First-principles data

wurtzite GaN in P63mc, Ga on N's site, net spin 3 μB at charge +1 and 2 μB at charge 0 / DD-r2SCAN (remark: such values missed their lab check) / Eem for electron capture at q = +1 (vertical, if radiative): 0.74 eV / vertical photoionization energy for electron emission from charge state 0: 1.91 eV / vertical photoluminescence energy for hole capture at charge 0: 1.78 eV / optical ionization energy (vertical) for hole detrapping from charge +1: 2.95 eV